Computed values

Within r²SCAN with half a core hole, an O atom (neighbours Zn at 1.85 Å (which has 3 O), Zn at 1.97 Å (5 O), In at 2.09 Å (5 O); 2.97 Å from the defect) at an O vacancy (charge +2; the missing O was bonded to 2 In, 1 Ga and 1 Zn; nearest metals Zn at 2.5 Å, In at 2.5 Å, Ga at 2.7 Å, In at 2.8 Å and Zn at 3.1 Å) in amorphous InGaZnO₄ (a-InGaZnO₄) (1 eV broadening applied, energy calibrant: measured ZnO peak) (remark: not checked against measurements; a learned potential made the glass) is found to have an O K-edge absorption cross section at the 1st of 3 peaks of 1.12 Mb, an O K-edge absorption cross section at the 2nd of 3 peaks of 0.66 Mb and an O K-edge XANES intensity at the top of peak 3 of 3 (as a cross section) of 0.58 Mb. Within DD-r²SCAN, a substitutional P atom (P(Ge)) in germanium (most stable configuration of each charge state) is found to have a diagonal component of the isotropic elastic dipole tensor, P11 = P22 = P33 (charge state +1, EF at VBM, positive for lattice expansion) of -1.4 eV. The reaction Ru(C6H6)(chd) → Ru(C6H6)* + chd (with further changes of bonds; Ru(C6H6)(chd) = (benzene)(1,3-cyclohexadiene)ruthenium) on a-Al₂O₃ slab with 7.2 surface OH per nm² (simulation cell cross-section 1.11 nm²) was studied in ωB97M-V//r²SCAN+rVV10 (remark: r2SCAN+rVV10 missed its lab check on barriers; a lower path may exist; crowded by its periodic images; one patch of a glass that a learned potential made; other bonds change too; the slab has a lower form), where its ΔETS (vs. separated reactants) equals 1.35 eV. Within optB88-vdW//rev-vdW-DF2, the reaction MoH2Cp2* + H* → MoH2(Cp)* + CpH* on Mo(110) precovered with 11.4 H per nm² (cell cross-section 1.75 nm^2) (remark: the same calculation in rev-vdW-DF2 missed its lab check on clean surfaces' barriers; an adsorbed state may be short-lived; the barrier may be far too high, as the path may not begin at the reactant's lowest pose; the barrier may be too low, as DFT didn't follow the whole path; DFT didn't follow the whole path) is found to have an activation barrier with respect to the separately adsorbed reactants of 1.75 eV. the splitting of a free VO₂(OH) molecule into neutral VO(OH) and O fragments was studied in B2GP-PLYP-D3(BJ)//ωB97X-D3(BJ) (remark: not checked against measurements), where its bond cleavage energy at 0 K equals 6.33 eV. the wet-etch step in which HCl in water breaks the Zr-O bond of the ZrO₂ cluster model Zr(OH)₂F-OZr(OH)₃ (3 additional explicit water molecules, 1 M preassociated etchant, incoming ligand binds to the metal first) was studied in B3LYP-D4/C-PCM (remark: this method missed its lab check; the metal has fewer neighbors than in many solids, so may react far more easily than its film; the metal may hold too few waters; ωB97M-V's barriers on metals are below measured ones; forms with a further bridge, which can be much lower, were left out), where its ΔG at 25 °C from the lower to the upper of the two points defining the ωB97M-V barrier equals 51.6 kJ/mol. Within RPBE//rev-vdW-DF2, TiCpCl3 adsorbed on Si-terminated TiSi(210) (axes b < c < a) (remark: the same calculation in rev-vdW-DF2 missed its lab check) is found to have an adsorption energy ΔE_ads (exothermic negative) of -0.28 eV and a formation energy referenced to solid Ti and gas-phase CH₄, HCl and H₂ of 1.82 eV. Within rev-vdW-DF2, an adlayer of dmap on Ni/Si-terminated NiSi(111) (1.54 nm² cell, dmap: 1-dimethylamino-2-propoxide) (remark: lies above a mixture of thinner and denser layers in rev-vdW-DF2) is found to have a work function at an adsorbate density of 3.2 nm⁻² of 2.99 eV and an adsorbate Bader charge, averaged over the adlayer, at 3.2 adsorbates/nm² of -0.83 e. CH3CH2I adsorbed on Rh(111) was studied in rev-vdW-DF2, where its minimum adsorbate–surface I–Rh distance equals 2.65 angstrom, its intramolecular C–H bond length of the adsorbed species equals 1.10 angstrom, its r(C–C) within the adsorbate equals 1.50 angstrom and its intramolecular C–I bond length of the adsorbed species equals 2.28 angstrom. the gas-phase dissociative electron attachment e⁻ + AcOEt → OEt + CH3CO⁻ (parent molecule: ethyl acetate) was studied in ωB97M-V//ωB97X-D3(BJ) (remark: not checked against measurements; a structure keeps a stray imaginary mode), where its thermodynamic threshold energy at 0 K equals 3.78 eV. the Co + Y system (two neutral atoms in free space) (most stable electronic state found within the spin-unrestricted approach) was studied in scalar-relativistic r²SCAN (remark: spin-contaminated, so the true ground state's may differ), where its net number of unpaired electrons at 1.4 Å equals 0.00. Within r²SCAN-D4//ωB97X-D3(BJ), dissociative electron attachment to gas-phase SiF₃(NCO) yielding SiF₂(NCO)⁻ + F (remark: not checked against measurements) is found to have a thermodynamic threshold energy at 0 K of 4.50 eV. the gas-phase reaction Ge2H6 + HF → GeH3F + GeH4 was studied in CCSD(T)//PBE0-D3(BJ) (remark: not checked against measurements), where its 298 K reaction enthalpy equals -16.9 kJ/mol. The reaction Hf(HCOO)3* + F* → Hf vacancy + HfF(HCOO)3(g) at a top Hf atom (originally bonded to 6 F) on non-crystalline HfF₄ (1.39 nm^2 surface supercell) was studied in rev-vdW-DF2//r²SCAN+rVV10 (remark: not checked against measurements; one site of one small amorphous model), where its desorption energy of the etching product equals 3.14 eV. Within PBEsol + Boltzmann transport with a constant mean free path, Ca2Ni3Ge2 [Pmma] (r2SCAN structure, axes b < c < a) (remark: the same calculation in r2SCAN missed its lab check; so anisotropic that a polycrystal's value can lie far from the mean) is found to have an ordinary Hall coefficient for B ∥ a and ωcτ ≪ 1 at 295 K (RH < 0 for electrons) of -4.04 ×10⁻¹⁰ m³/C, a 295 K ordinary Hall coeff. (low field, B along b, − for electrons, + for holes) of 5.46 ×10⁻¹⁰ m³/C, an ordinary weak-field Hall coefficient at 295 K with the field along the c axis (negative for electron-like carriers) of 1.95 ×10⁻¹⁰ m³/C and an ordinary RH at 295 K (low-field limit, directional average, negative if electron-like) of 1.12 ×10⁻¹⁰ m³/C. Within scalar-relativistic r²SCAN, the He + Li system (two neutral atoms in free space) (most stable electronic state found within the spin-unrestricted approach) is found to have a net number of unpaired electrons at 0.6 Å of 1, a net number of unpaired electrons at 0.7 Å of 1, a net number of unpaired electrons at 0.8 Å of 1, a net number of unpaired electrons at 0.9 Å of 1, a net number of unpaired electrons at 1 Å of 1 and a net number of unpaired electrons at 1.1 Å of 1. Within r²SCAN on r²SCAN+rVV10 geometries, a surface Al atom (bonded to 9 Al, and to Zn of the adsorbate; 0.1 Å above the adsorbate-free surface's top heavy atom; one of 2 alike) beside intact adsorbed ZnEt2 on clean Al(111) (0.91 nm⁻² coverage) (remark: at best metastable, as a reacted form is lower) is found to have an atoms-in-molecules (AIM) charge on Al in the ground state of 0.27 e and a net Bader charge of the core-ionized aluminum atom, core-hole charge included of -1.20 e. Within hybrid DFT (HSE06), interstitial Ru (Ruᵢ) in LiNbO3-type lithium tantalate (remark: a lower state may be missing; this method missed its lab check on levels) is found to have a ZPL position for hole capture by a center of charge +2 of 2.81 eV, a reorganization energy for hole capture by the q = +2 defect of 1.02 eV, a mean phonon energy ħω for hole capture at q = +2 of 67 meV, a lower bound on the Huang–Rhys factor S for hole capture in charge state +2 of 15.2, a classical barrier for nonradiative hole capture in charge state +2 of 0.79 eV and an Eem (radiative h⁺ capture, initial charge +2) of 1.79 eV. Interstitial Fe (Feᵢ) in beta-silicon carbide (charge state +2) was studied in hybrid DFT (HSE06), where its shortest Fe–Si distance around Fe (×4) equals 2.08 angstrom, its Fe–Si bond-stretching force constant (4 nearest Si neighbours) equals 14.3 eV/Å², its shortest Fe–C distance around Fe (×6) equals 2.14 angstrom and its Fe–C bond-stretching force constant (6 nearest C neighbours) equals 5.3 eV/Å². Within r²SCAN with semicore states, an In atom (bonded to 5 O at 2.03 to 2.28 Å) in amorphous mixed oxide of indium, gallium and zinc in the atomic proportions 5:1:3 (defect-free, melt-quenched sample 3) (remark: such values missed their lab check, which had only other elements; a learned potential made the glass) is found to have a ¹¹⁵In nuclear quadrupole coupling constant (C_Q) of 202 MHz. the gas-phase dissociative ionization e⁻ + ZnEt(OSiMe3) → Zn(OSiMe3) + C2H5⁺ + 2 e⁻ was studied in ωB97M-V//ωB97X-D3(BJ) (remark: not checked against measurements), where its thermodynamic threshold energy at 0 K equals 11.01 eV. a single Ir adatom on W(211) was studied in transition-state theory on PBEsol (remark: the same calculation in r2SCAN+rVV10 missed its lab check on barriers; the search for paths was incomplete; a saddle lies slightly off the traced path), where its single-path hopping rate in the most favourable direction at 25 °C equals 4.6 s⁻¹, its single-path hopping rate in the most favourable direction at 100 °C equals 950 s⁻¹, its single-path hopping rate in the most favourable direction at 250 °C equals 420000 s⁻¹ and its single-path hopping rate in the most favourable direction at 400 °C equals 1.2e+07 s⁻¹. Within HSE06 ΔSCF on r²SCAN+rVV10 geometries, an N atom (in C11H24N3Zr; bonded to 2 C and Zr; N-C 1.44 Å, N-Zr 2.08 Å) of reacted ZrCp(NMe2)3 (turned into C11H24N3Zr (with H from the slab, on O)) on amorphous SiO₂ surface with OH at an areal density of 4.1 nm⁻² (0.69 nm⁻² coverage) (remark: its lab check passed, but had no case like this; one small patch, and a learned potential made the glass; the surface is metastable, as it has a lower form; other products may be lower) is found to have an EB(N 1s) (adsorbate-free surface E_vac = 0, calibrated to one experimental line) of 402.33 eV. Within CCSD(T)//ωB97X-D3(BJ), the gas-phase dissociation MoCl2(NMe2) → MoCl2 + NMe2 (remark: not checked against measurements) is found to have a bond cleavage energy at 0 K of 3.52 eV.